* theta-Al₂O₃ (space group No. 12), pair made of an O monovacancy and a Mg dopant on an Al site, charge 0, spin 1/2, on the O site with 3 Al at a mean 1.83 Å and the Al site with 6 O at a mean 1.93 Å, about C1 symmetry, nucleus: O with 3 Al at 1.80 to 1.95 Å and 1 Mg at 2.10 Å, 4.24 Å from the atom with the most spin: hybrid DFT (HSE06) (remark: this charge is never the stable one) ¹⁷O A-tensor eigenvalue of smallest magnitude -12.8 MHz, ¹⁷O principal hyperfine coupling constant (middle by magnitude) -12.8 MHz, principal component of A(¹⁷O) with the largest absolute value -20.1 MHz, core-polarisation term of the isotropic ¹⁷O HFCC 1.56 MHz
* Hf1 O4 Zr1 (space group No. 7), pair made of a Si dopant on a Hf site and a N dopant on an O site, polar orthorhombic phase, Hf and Zr in alternate (001) planes, charge 0, spin 1/2, on the O site with 2 Hf and 1 Zr at a mean 2.11 Å, about C1 symmetry, nucleus: O with 2 Zr at 2.01 to 2.15 Å and 1 Hf at 2.17 Å, 2.91 Å from the atom with the most spin: hybrid DFT (HSE06) (remark: this charge is never the stable one) ¹⁷O A-tensor eigenvalue of smallest magnitude -3.22 MHz, ¹⁷O principal hyperfine coupling constant (middle by magnitude) -3.32 MHz, principal component of A(¹⁷O) with the largest absolute value -11.5 MHz, core-polarisation term of the isotropic ¹⁷O HFCC 2.03 MHz